With DFT-HSE06, we obtain for the Er$_{Nb}$ defect in NbO (niobium oxide) (Pm$\bar{3}$m, no. 221) (site fraction 1/12) a net spin moment of the cell of 2.765 μB and a largest spin moment on one atom of 2.707 μB.

With AM05, we obtain for a neutral Al vacancy (site 2 of 3) in InGaAl3P5 (P1) (40-atom cell) (remark: doubtful: the moment doesn't fit the electron count, so bands are partly filled on this k-mesh) a net spin moment of the cell of 1.248 μB and a largest spin moment on one atom of 0.153 μB.

Calculations on Bi$_2$CN$_{17}$ (P1, no. 1) (large pair separation) with r2SCAN+D3(BJ) yield a net spin moment of the cell of 2 μB, a largest spin moment on one atom of 0.244 μB and an interaction energy of the pair (negative for attraction) of -0.020 eV.

With N12, we obtain for the Ca$_{Ti}$ defect in ramsdellite-type TiO$_2$ (6.25% Ca doping) (remark: doubtful: the moment doesn't fit the electron count, so bands are partly filled on this k-mesh) a net spin moment of the cell of 1.137 μB and a largest spin moment on one atom of 0.097 μB.

Calculations on a neutral B vacancy in MgB2GeO6 (R-3) (40-atom cell) with PBEsol+SOC yield a net spin moment of the cell of 3 μB, a largest spin moment on one atom of 0.683 μB and a largest orbital moment on one atom, in size of 0.006 μB.

Calculations on a neutral Mg vacancy (site 2 of 2) in MgZnO2 (P-421m) (32-atom cell) with DFT-r2SCAN yield a net spin moment of the cell of 2 μB and a largest spin moment on one atom of 0.443 μB.

Calculations on the Nb$_{Si}$ defect (6-fold site) in gamma-Si$_3$N$_4$ (Fd$\bar{3}$m, no. 227) (4.17% Nb doping) with MVS yield a net spin moment of the cell of 1.005 μB and a largest spin moment on one atom of 0.713 μB.

With PBEsol+SOC, we obtain for the V$_{Sn}^{0}$ defect in MgIn$_2$SnO$_6$ (magnesium indium tin oxide) (R3, no. 146) (calculated in a cell of 40 atoms) a net spin moment of the cell of 3.999 μB, a largest spin moment on one atom of 0.508 μB and a largest orbital moment on one atom, in size of 0.002 μB.